We ran r2SCAN ΔSCF on r2SCAN+rVV10 geometries on a C atom (in C3H10AlN2O; bonded to H, O and 2 C) of the adsorbed product of the step N-AlMe(OiPr)* + N2H4 → N-Al(OiPr)(NHNH2)* + CH4 (earlier: AlMe2(OiPr) monomer binds at N-H and loses Me as CH4) on (10-10)-oriented AlN whose outermost Al atoms each carry one NH2 and whose outermost N atoms each carry one H (coverage 1.08 per nm²) (remark: its lab check passed, but had no case like this; the product may have lower forms) and found that its core-level C 1s binding energy (from the vacuum level of the adsorbate-free surface, calibrated to one measured line) is 290.90 eV.
We ran HSE06 on r2SCAN geometries on a Zn atom (bonded to 4 O; 3.77 Å from the defect) at an O vacancy with one H 2.8 Å away (charge -1; as H on metal; the missing O was bonded to 3 Ga; the metals nearest to the vacant site are Ga at 1.5 Å, Ga at 1.6 Å, Ga at 2.5 Å, Zn at 3.3 Å and Zn at 3.7 Å) in amorphous Ga-Zn oxide (Ga:Zn = 1:2) (remark: such values missed their lab check; a learned potential made the glass; metals trap two of the electrons, and in HSE06 such forms are almost never as stable as charge +1) and found that its quadrupole coupling C_Q of ⁶⁷Zn is -14.6 MHz.
When Mg on Sb's site in orthorhombic Sb2Se3 (Pnma) (on the 4c site with 6 Se neighbours at a mean 2.95 Å) is calculated with DD-RSH-CAM, the distance from the Mg atom to its nearest neighbour, Se (charge +1) is 2.58 Å, the displacement of the Mg atom from the lattice site (charge +1) is 0.73 Å, the distance from the Mg atom to its nearest neighbour, Se (charge -1) is 2.63 Å and the displacement of the Mg atom from the lattice site (charge -1) is 0.25 Å.
When La_Hf-Al_Hf in ferroelectric orthorhombic hafnium dioxide (in its lowest form at each charge) is calculated with HSE (remark: not checked against measurements), the lowest principal value of the elastic dipole (positive if it expands the crystal) (charge -2, Fermi level at the valence band top) is 4.0 eV, the middle principal value of the elastic dipole (positive if it expands the crystal) (charge -2, Fermi level at the valence band top) is 14.8 eV and the highest principal value of the elastic dipole (positive if it expands the crystal) (charge -2, Fermi level at the valence band top) is 24.3 eV.